Computed values

| formula | system | functional | remark | result |
|---|---|---|---|---|
| a-In–Ga–Zn–O with cation ratio In:Ga:Zn = 3:1:1 | nearest metal to an H on metal at an O vacancy holding two H (charge 0) | r²SCAN ΔSCF | not checked against measurements; a learned potential made the glass | core-level Zn 2p binding-energy shift (relative to its element's mean in the defect-free film, mean over 4 sites where that is Zn) 0.14 eV; core-level Zn 2p binding-energy shift (relative to its element's mean in the defect-free film, lowest of 4 sites where that is Zn) -0.21 eV; core-level Zn 2p binding-energy shift (relative to its element's mean in the defect-free film, highest of 4 sites where that is Zn) 0.50 eV; scatter (1σ) of the core-level Zn 2p binding-energy shift (over 4 sites where that is Zn) 0.31 eV |
| InGaZnO₄ (amorphous) | Zn atom (neighbours O at 1.89, 1.91, 1.99 and 2.14 Å; nearest metal Zn at 2.83 Å; 2.48 Å from the defect) at an O vacancy (charge +2; the missing O was bonded to 1 In and 2 Zn; nearest metals In at 2.2 Å, Zn at 2.4 Å, Zn at 2.5 Å, Ga at 2.7 Å and Ga at 2.8 Å) | LAK ΔSCF on r²SCAN geometries | not checked against measurements; a learned potential made the glass; without the cell's charged background, about 0.2 eV higher per unit of positive charge | core-level Zn 2p binding-energy shift (relative to its element's mean in the defect-free film) 0.33 eV |